Computed values

optB86b-vdW run on Mo₂Rh₁₂SnGe (I4/mmm) (remark: doubtful: it includes the strain energy of another functional's geometry) finished: mixing enthalpy with respect to P4/mmm MoRh₆Sn and P4/mmm MoRh₆Ge = 5.400 meV/atom
HSE06 hybrid DFT run on KMnF₃ (001) surface (P2₁/m), t_film = 8.8 Å (remark: not the ground state) finished: largest on-site spin moment = 4.445 μB
r2SCAN meta-GGA run on YZr₅Ti₆Ir₆ (P-1), near pair finished: average DOS within approximately ±0.4 eV of the Fermi level = 0.736 states/eV per atom, pair association energy (negative favors association) = -0.080 eV
SevenNet-0 (machine-learned potential) run on SrRh2SiAs (I4mm) finished: ΔH_f = -0.89 eV atom⁻¹
r2SCAN meta-GGA run on TaNbZn₆ (P4/mmm) finished: atomic volume = 14.8 Å³ per atom
DFT (PBEsol) run on Sr₂GeSe₄ (Ama2), As incorporated on the Se sublattice (3-fold site), site fraction 1/16 finished: net spin magnetisation per cell = 1 μB, largest on-site spin moment = 0.348 μB
r2SCAN meta-GGA run on Cd₂Hg₂ZnS₅ (I-4m2) finished: atomic volume = 24.4 Å³ per atom
DFT (PBEsol) run on SrPb₃Te₄ (Cmmm), Ba incorporated on the Sr sublattice, site fraction 1/4 finished: calculated largest spacing between adjacent energy levels near the Fermi level = 0.945 eV, calculated energy gap between occupied and unoccupied states = 0.945 eV
HSE06 hybrid DFT run on CaLa₂Si₂ (P4/mbm), neutral vacancy on the Si sublattice, 30-atom simulation cell, with respect to the elemental phases (remark: doubtful: it includes the strain energy of another functional's geometry) finished: ΔE_f = 2.40 eV
r2SCAN meta-GGA run on La₂ScAg (110) surface (P4mm), t_film = 5.0 Å finished: average nearest-neighbor distance ⟨d_NN⟩ = 2.960 Å, extent of the slab's atomic coordinates along the surface normal = 2.859 Å, minimum nearest-neighbour distance = 2.717 Å
rev-vdW-DF2 run on Ga₄TeSe₂S (P2/m) finished: average electron effective mass = 0.11 mₑ
HSE06 hybrid DFT run on Sn4As3S (Cmmm) finished: average DOS within approximately ±0.4 eV of the Fermi level = 0.365 states/eV per atom
r2SCAN meta-GGA run on Fr₅Br₂I₃ (C2/m) finished: atomic volume = 57.9 Å³ per atom
r²SCAN+SOC run on La₃Pt₄Zn₄ (C2/m), neutral native La interstitial, 33-atom simulation cell, with respect to the elemental phases (remark: doubtful: it includes the strain energy of another functional's geometry) finished: ΔE_f = 1.51 eV
r²SCAN+SOC run on Ba₂CuN₂ (100) surface (I4/mmm), t_film = 8.0 Å finished: average DOS within approximately ±0.2 eV of the Fermi level = 0.793 states/eV per atom
HSE06 hybrid DFT run on Rh₂ZnGe (Fm-3m), neutral vacancy on the Ge sublattice, 32-atom simulation cell, with respect to the elemental phases (remark: doubtful: it includes the strain energy of another functional's geometry) finished: ΔE_f = 0.96 eV
MACE-MPA-0 (machine-learned potential) run on BaMg₂AgGa (I4mm) finished: frequency of the lowest Γ-point optical mode (negative values denote imaginary frequencies) = 75.68 cm⁻¹
r²SCAN+rVV10 run on Rb₃FeO₃ (C2/m), Cd incorporated on the Fe sublattice, site fraction 1/4 (remark: doubtful: it includes the strain energy of another functional's geometry) finished: substitution energy = 2.38 eV
DFT (PBEsol) run on FePtCu (Imm2), (100) surface, 5.4 Å film (remark: doubtful) finished: spin polarization near the Fermi level = -60.58 %
r2SCAN meta-GGA run on TaVMoRu (P4mm), W incorporated on the Mo sublattice, site fraction 1/8 finished: cell parameter a = 3.110 Å, cell parameter along the c axis = 6.231 Å, average distance from the impurity site to the 14 nearest atoms = 2.873 Å, relative change in volume per atom = 0.077 %
HISS+SOC run on HfNbN₂ (100) surface (Pbcm), t_film = 12.2 Å finished: calculated energy band gap = 0.00 eV
HSE06 hybrid DFT run on TaWCN (P-6m2), neutral Ta vacancy, 32-atom cell finished: average DOS within approximately ±0.4 eV of the Fermi level = 0.147 states/eV per atom
DFT (PBEsol) run on BeIn₂GeN₄ (I-42m) finished: atomic volume = 12.2 Å³ per atom
DFT (PBEsol) run on SnGeSeTe (010) surface (Cc), t_film = 8.4 Å finished: ionization potential = 4.69 eV
HSE06 hybrid DFT run on BaCu₂Sb₂Se₆ (P-1), Br incorporated on the Se sublattice (next to 1 Cu and 2 Sb), site fraction 1/18 finished: calculated largest spacing between adjacent energy levels near the Fermi level = 0.654 eV, calculated energy gap between occupied and unoccupied states = 0.000 eV
SOGGA run on BaZn₂Ga₆ (P4/mmm), Li incorporated on the Ga sublattice (10-fold site), site fraction 1/24 finished: average DOS within approximately ±0.4 eV of the Fermi level = 0.330 states/eV per atom
MS-B86bl run on Fe₄AlSi₃ (P4/mmm), In incorporated on the Al sublattice, site fraction 1/4 (remark: doubtful: it includes the strain energy of another functional's geometry) finished: substitution energy = 3.16 eV
r²SCAN+D3(BJ) run on Ag₅Al₇ (Pm) finished: average DOS within approximately ±0.4 eV of the Fermi level = 0.304 states/eV per atom
MACE-MPA-0 (machine-learned potential) run on CoPtCu₅ (Cm) finished: atomic volume = 12.6 Å³ per atom
DFT-LDA run on Mg₅ZnO₆ (110) surface (P-4m2), t_film = 11.9 Å finished: conduction band minimum below the vacuum level = 3.25 eV
DFT (PBEsol) run on Zr₂TiPt₂NiGe₃ (Imm2) finished: atomic volume = 17.7 Å³ per atom
r2SCAN meta-GGA run on CaO (0001) surface (P6₃/mmc), t_film = 9.5 Å finished: calculated energy band gap = 3.59 eV; vs experiment: bulk CaO (NaCl type, Fm-3m): band gap 7.0 eV (approximate value)